Calculated properties

crystal & symmetry & case & functional & direction-averaged surface stress (tensile positive) [N/m] \\
\hline
Pd2Pt2SeS3 & P-4m2 & (114) surface, ending in Pd2Pt2SeS3 over Pd2Pt2SeS3 & DFT-r2SCAN & 0.5 \\
AgOF & P-1 & (11-1)-oriented surface, outermost layer AgOF, subsurface AgOF & DFT-r2SCAN & 0.8 \\
TlHgAsS$_3$ & Cmce & (110)-oriented surface, outermost layer Tl, subsurface S and 2 S & r2SCAN+rVV10 & 0.2 \\
Ba$_3$Ag$_4$Au$_2$ intermetallic & C2/m & (31-3)-oriented surface, outermost layer Ba$_3$Ag$_4$Au$_2$, subsurface Ba$_3$Ag$_4$Au$_2$ & DFT-r2SCAN & 0.4 \\